Simulation summary

Task: estimate the AM05 result for Ge3Se2O4 (P1) (remark: doubtful: it includes the strain energy of another functional's geometry).
Answer: mixing energy relative to GeO2 and GeSe2 in the P3121 structure 68.73 meV per atom

Task: estimate the OFR2 result for GeOSe (P31, No. 144).
Answer: mixing energy relative to GeO2 and GeSe2 in the P3121 structure 80.01 meV per atom